| Compound | System | Method | Remark | Result |
|---|---|---|---|---|
| the aqueous equilibrium [Ce(H2PO4)(H2O)7]²⁺ + H2O ⇌ [Ce(HPO4)(H2O)8]⁺ + H⁺ | ligand, in any protonation state: phosphate | r2SCAN-D4/SMD//B3LYP-D4 with 12 explicit outer waters | the same calculation in ωB97M-V/SMD missed its lab check; the method's mean absolute error on like measurements is 2.6 log units; Ce's f orbital was held fixed, which can move it by several kJ/mol | dissociation constant (pKa, 25 °C) 0.0 |
| cubic In2O3 | Si_{In}-N_{O} associate, charge +1, spin 1/2, on the In site with 6 O at a mean 2.19 Å, about C1 symmetry, nucleus: Si with 4 O at 1.68 to 1.69 Å, part of the defect, 2.82 Å from the atom with the most spin | PBEsol on HSE06 geometries | this charge is never the stable one | N↑ − N↓ in the atom's Voronoi cell -0.001 electrons |